First-principles data

formula & symmetry & system & method & result \\
\hline
LiAlS2 & I-42d & - & PET-OMat-S+D3(BJ) (machine-learned potential) & volume 19 Å³ per atom \\
tetragonal SiS$_2$ & I$\bar{4}$2d, #122 & uniaxially strained by +0.5% along [100] & DFT-PBEsol & lowest optical phonon at the zone centre (negative if imaginary) 113.9 cm⁻¹ \\
YSeF & P$\bar{6}$m2, #187 & - & DFT-PBEsol & calculated smallest direct gap 1.308 eV \\
MgZn2O3 & I-4m2 & - & DFT (LDA) & volume 11 Å³ per atom \\